Simulation summary

1. wurtzite AlN (P6₃mc), defect pair of a Ge-for-Al substitution and a B-for-Al substitution, charge 0, spin 1/2, about C1 symmetry, nucleus: Al with 4 N at 1.88 to 1.90 Å, 6.12 Å from the atom with the most spin: HSE06 (remark: this charge is never the stable one; rough, as it's sensitive to the k-mesh; the isotropic part lacks core polarization) isotropic ²⁷Al hyperfine coupling a 37.8 MHz, axial ²⁷Al hyperfine coupling b (A∥ = a + 2b) 1.12 MHz